Calculated properties

tetragonal Sc2NbZn (space group P4/mmm)
functional: PBEsol
N(E) within ~0.2 eV of EF: 0.890 states/eV per atom
avg. Fermi velocity vF: 2.933 10⁵ m/s
Hill-averaged shear modulus GH: 40.14 GPa
Young's modulus (Voigt–Reuss–Hill average): 105.1 GPa
elastic constant C11: 135.7 GPa
elastic constant C12: 54.92 GPa

orthorhombic Ga2NSb (space group Pmc2_1), +2.4% strain along [100], no Poisson relaxation
functional: HSE06
N(E) within ~0.2 eV of EF: 0.115 states/eV per atom
ΔE vs. the undeformed cell: 4.086 meV/atom
applied uniaxial stress (σ > 0 for tension): 2.995 GPa

tetragonal AgPt (space group P4/nmm)
functional: SCAN
N(E) within ~0.2 eV of EF: 0.811 states/eV per atom
avg. Fermi velocity vF: 4.335 10⁵ m/s

tetragonal Bi2O2Te (space group I4/mmm), +1.6% equibiaxial strain in (110)
functional: LDA (VWN)
N(E) within ~0.2 eV of EF: 0.078 states/eV per atom